Simulation summary

low-density amorphous InGaZnO$_{4}$ (5.24 g/cm³), Zn atom (bonded to 4 O; 3.73 Å from the defect) at interstitial H (charge -1; as a hydroxyl; nearest metals Ga at 2.4 Å, Zn at 2.8 Å, In at 2.9 Å, Ga at 3.0 Å and Ga at 3.2 Å) by r2SCAN meta-GGA (remark: such values missed their lab check; a learned potential made the glass; it may ionize in a larger cell; metals trap two of the electrons, and in HSE06 such forms are almost never as stable as charge +1; includes a lasting rearrangement of the glass) -> quadrupole coupling C_Q of ⁶⁷Zn 21.2 MHz, field-gradient asymmetry η 0.73
H interstitial close to the Si(001)/Si$_{4}$O$_{5}$N$_{2}$ interface, 2.4 Å into the Si from interface 1, bonded to 2 Si at charge +1, bonded to 1 Si at charge -1 by HSE06 hybrid DFT (remark: one site in one model; its depth differs with its charge) -> net spin moment (charge state -1) 0.00 μB, length of the H atom's shortest bond, to Si (charge state -1) 1.489 Å, intrinsic atomic orbital (IAO) charge of the H atom (charge state -1) -0.10 e
the reaction SiFN(CH3)2* → SiN(CH3)2* + F* on Si-terminated CoSi2(111) by RPBE//rev-vdW-DF2 -> activation barrier from the adsorbed reactant 0.61 eV
polar orthorhombic Hf$_{0.5}$Zr$_{0.5}$O$_{2}$ with Ce substituting for 6.25% of the cations, ε$_{xx}$ = ε$_{yy}$ = 0% referred to the polar phase's (111) plane, this phase's own lowest-energy orientation, one SQS realization, Hf$_{15}$Zr$_{15}$Ce$_{2}$O$_{64}$ by DFT-LDA (remark: not checked against measurements) -> shortest edge of the pseudocubic cell 5.031 Å, middle edge of the pseudocubic cell 5.047 Å, longest edge of the pseudocubic cell 5.209 Å
amorphous In-Ga-Zn-O (In:Ga:Zn = 4:2:3), O atom (neighbours Ga at 1.81 Å (which has 4 O), Zn at 1.90 Å (4 O), Zn at 1.91 Å (4 O); 3.33 Å from the defect) at an O vacancy holding one H (charge +1; as H on metal; the missing O was bonded to 3 In and 1 Zn; nearest metals In at 1.9 Å, Zn at 2.0 Å, In at 2.5 Å, In at 3.1 Å and Zn at 3.5 Å) by LAK on r²SCAN geometries (remark: such values missed their lab check; a learned potential made the glass) -> quadrupole coupling C_Q of ¹⁷O 4.29 MHz, field-gradient asymmetry η 0.85
substitutional nitrogen impurity (N_O) in amorphous In-Ga-Zn-O of composition In:Ga:Zn = 3:2:1, fourfold-coordinated O site, originally 1.87 Å from Ga, 2.04 and 2.09 Å from two Zn, 2.10 Å from In by HSE06 (relaxed in HSE06) (remark: a learned potential made the glass; not checked against measurements, and a related check on crystals missed; one site in one model) -> reaction energy of filling the O vacancy (negative if favourable) (from ½N2, charge 0 when empty and -1 when filled, Fermi level at the conduction band minimum) 0.02 eV, reaction energy of filling the O vacancy (negative if favourable) (from ½N2, charge +2 when empty and -1 when filled, Fermi level at the conduction band minimum) 0.00 eV
a shorted capacitor of tetragonal (P4mm) BaTiO3 (001) between Ru-ended RuAl(001) electrodes, 16 cation planes thick, ending in TiO2 below and BaO above, CsCl-type RuAl strained to fit the film, abrupt single-domain model, polarized away from the top interface, planes counted from the interface that the polarization points away from by r²SCAN+rVV10 (remark: not checked against measurements; the electrode is strained by up to 5.9%) -> out-of-plane polar cation-anion offset in cation plane 7 0.12 Å, out-of-plane polar cation-anion offset in cation plane 8 0.14 Å, out-of-plane polar cation-anion offset in cation plane 9 0.12 Å, out-of-plane polar cation-anion offset in cation plane 10 0.13 Å, out-of-plane polar cation-anion offset in cation plane 11 0.12 Å, out-of-plane polar cation-anion offset in cation plane 12 0.13 Å
splitting of surface-bound SiH into hydrogen and silicon adatoms on the (111) face of rhodium already carrying 7.0 SiCl per square nanometer, simulation cell of 1.01 nm² in the surface plane by optB88-vdW//rev-vdW-DF2 (remark: the same calculation in rev-vdW-DF2 missed its lab check on clean surfaces' barriers; the barrier may be too high, as the path starts above the reactants' lowest state; the layer rearranges into a higher form than its reference, and a lower one may exist; the clean surface's value is doubtful) -> energy of the transition state less that on the clean surface, both relative to the gas 0.52 eV
Cu(111) surface carrying 9.1 adsorbed fluorine atoms per nm², with no termination before adsorption, lateral cell area of 0.66 nm² by r²SCAN+rVV10 (remark: this method missed its lab check on level shifts) -> work function 6.84 eV, change in work function from the unmodified surface 1.90 eV
SiBr3Cl adsorbed on Si-terminated tetragonal MoSi2(112) by rev-vdW-DF2 -> Cl-Si bond length within the adsorbate 2.04 Å, longest Si-Br bond length within the adsorbate 2.22 Å
neutral P atom interacting with a neutral Pd atom in vacuum, most stable electronic state found within the spin-unrestricted approach by scalar-relativistic r²SCAN -> expectation value of S² (0.6 Å apart) 0.76, expectation value of S² (0.7 Å apart) 0.76, expectation value of S² (0.8 Å apart) 0.76, expectation value of S² (0.9 Å apart) 3.76, expectation value of S² (1 Å apart) 3.76, expectation value of S² (1.1 Å apart) 3.76
zinc-blende GaAs (F-43m), Si on As's site next to a vacancy of As, charge +2, atom: Si with 4 Ga at 2.33 to 2.42 Å, part of the defect by r²SCAN ΔSCF (remark: such values missed their lab check; one k-point can split like atoms by about 0.3 eV; the frozen core may make Si's shifts 10 to 20% too large) -> core-level Si 2p binding-energy shift (relative to Si on Ga's site at charge +1) -2.17 eV, initial-state part of the Si 2p shift (relative to Si on Ga's site at charge +1) -2.11 eV, final-state (screening) part of the Si 2p shift (relative to Si on Ga's site at charge +1) -0.06 eV